First-principles data

1. 3R-TaSe2 in R3m, isolated sheet, 4-layer: PBEsol mean density of states in a window of roughly ±0.2 eV centred on E_F 0.784 states/eV per atom